Computed values

Task: estimate the r2SCAN on r2SCAN+rVV10 geometries result for a surface Ta atom (bonded to 10 Ta, and to Si and Cl of the adsorbate; 0.1 Å above the adsorbate-free surface's top heavy atom; Ta-Ta 2.79 to 3.56 Å, Ta-adsorbate Si 2.50 Å, Ta-adsorbate Cl 2.54 Å) beside reacted SiHCl3 (split into ClSi (on Ta), H (on Ta) and 2 × Cl (on Ta)) on pristine Ta(110) (coverage 0.81 per nm²) (remark: other products may be lower).
Answer: Bader charge of Ta (ground state) 0.24 e and Bader charge of Ta (with the core hole, counting its charge) -0.51 e